{"formula": "amorphous Si2N2O with 1.7 NH2, 3.4 OH and 3.4 NH per nm²", "case": "reaction O-H* + RuO4 → O-RuO3(OH)*, 1.18 nm² cell", "xc": "optB88-vdW//r2SCAN+rVV10", "remark": "not checked against measurements; its edge-sharing tetrahedra may be unusually reactive; one patch of a glass that a learned potential made; the slab has a lower form", "reaction energy to the adsorbed products, relative to the separated reactants [eV]": 0.08}